Simulation summary

Formula & Theory & Remark & Result \\
\hline
amorphous Si62Al28Mg10 oxide & r2SCAN+rVV10 & a learned potential made the glass & density 2.533 g/cm3; elastic modulus 83.0 GPa; average cation coordination 4.18; mean bond length ⟨d⟩ 1.723 Å; formation energy per atom (E_form) -3.00 eV/atom \\
amorphous Sb26P12Ge7Se55 & r2SCAN with HSE06's shift & a learned potential made the glass & RI at 1550 nm 3.136 \\
glassy antimony-selenium-sulfur (49 at.% Sb, 10 at.% Se and 41 at.% S) & r2SCAN+rVV10 & a learned potential made the glass & density 4.645 g/cm3; elastic modulus 21.6 GPa; mean coordination number (MCN) 2.59; mean bond length ⟨d⟩ 2.599 Å; formation energy per atom (E_form) -0.144 eV/atom \\
glassy Zr15.3Si11.3Hf6.7O66.7 & r2SCAN with HSE06's shift & a learned potential made the glass & calculated optical band gap (Tauc) 5.45 eV; RI at 633 nm 1.932 \\
glassy germanium-antimony-tellurium (13 at.% Ge, 40 at.% Sb and 47 at.% Te) & r2SCAN+rVV10 & a learned potential made the glass & density 5.841 g/cm3; elastic modulus 24.9 GPa; mean coordination number (MCN) 2.78; mean bond length ⟨d⟩ 2.833 Å; formation energy per atom (E_form) 0.0401 eV/atom \\
glassy germanium-arsenic-tellurium-selenium (19 at.% Ge, 34 at.% As, 27 at.% Te and 20 at.% Se) & r2SCAN with HSE06's shift & a learned potential made the glass & RI at 1550 nm 3.526 \\
glassy Ti28Ta2.6Hf2.3O67.1 & r2SCAN+rVV10 & a learned potential made the glass & density 4.743 g/cm3; elastic modulus 119 GPa; average cation coordination 5.68; mean bond length ⟨d⟩ 1.951 Å; formation energy per atom (E_form) -3.29 eV/atom \\
amorphous Ti49Zr42Nb9 oxide & r2SCAN & a learned potential made the glass & static relative permittivity 27.4 \\